DFT results

The (1 1 0) surface of cubic PuRu (Pm-3m) (thickness t = 14.1 Å) was studied in r2SCAN (remark: doubtful: it includes the strain energy of another functional's geometry), where its γ_surf equals 1.2 J/m2.